crystal  symmetry  case  theory  result
PdSiSe3  C2/m  interstitial Au  the study of a defect (r2SCAN+rVV10, against HSE06's band edges)  defect's formation energy in mid-gap, under the growth that favours it 0.91 eV; interstitial's formation energy in mid-gap, from its element 0.91 eV
CsCl-type IrY  -  -  revTPSS  calculated band gap 0.00 eV